Calculated properties

rev-vdW-DF2 predicts that the reaction Ir(MeCp)(cod)* + O* → Ir(MeCp)* + cyclo[CH(O)CH2CH2CHCHCH2CH2CH]* on Ir(211) (cod: 1,5-cyclooctadiene) (remark: a much lower path may exist) has a length of the breaking Ir-C bond in the transition state of 2.44 Å, a d<sub>TS</sub>(C-O), forming bond of 1.89 Å, an abs(ν<sub>imag</sub>) at the TS, rigid slab of 485 1/cm, a net atomic Bader charges summed over the adsorbate in the transition state of -0.53 e and a zero-point energy contribution to the forward activation barrier of -0.09 eV.